Simulation summary

bond scission of adsorbed HCHO that gives CH2* and O* on ruthenium (10-11) / rev-vdW-DF2 (remark: not checked against measurements) / reaction energy (each species adsorbed separately): -0.91 eV
bare Mo(110) surface, reaction MoO2Cl2 → MoO2Cl* + Cl* at a full inhibitor layer of benzotriazole (bound by benzotriazole → C6H5N3*; 2.0 per nm²), supercell area of 1.54 nm² / r2SCAN+rVV10 (remark: not checked against measurements; the inhibitors move aside, over an unknown barrier) / reaction energy (from the separated reactants to the adsorbed products): -2.95 eV